Computed values

SevenNet-l3i5+D3(BJ) (machine-learned potential) gives Ge2SnSiO8 (Immm) a volume of 9.8 Å³ per atom.